tetragonal WOs in No. 123 / DFT-r2SCAN / ΔE$_{f}$ 0.10 eV/atom
orthorhombic Li$_{2}$Cu$_{3}$GaSi$_{2}$ in No. 38 / DFT-r2SCAN / ΔE$_{f}$ -0.11 eV/atom